Computed values

CsNbBr3 (P63/mmc)
functional: r²SCAN
computed least direct gap: 1.65 eV

Co2Na3S4 (Cm)
functional: r²SCAN
magnetic moment: 0.00 μB per atom